PBEsol run on Ga2NiSc(010) surface in Cmcm, no. 63, 18.9 Å thick finished: density of states within about 0.2 eV of the Fermi level = 0.498 states/eV per atom
PBEsol run on EuFeO3 in Pnma, (100) surface, 10.7 Å film (remark: not the ground state) finished: density of states within about 0.2 eV of the Fermi level = 1.610 states/eV per atom, spin polarisation near the Fermi level = 68.87 %, largest spin moment on one atom = 6.346 μB
r2SCAN+D3(BJ)-ATM run on Al5AuPtSr(100) surface in Imm2, no. 44, 6.2 Å thick (remark: doubtful) finished: density of states within about 0.2 eV of the Fermi level = 0.377 states/eV per atom
PBEsol run on Ag2In3Sn2(110) surface in C2/m, no. 12, 8.4 Å thick (remark: doubtful) finished: density of states within about 0.2 eV of the Fermi level = 0.461 states/eV per atom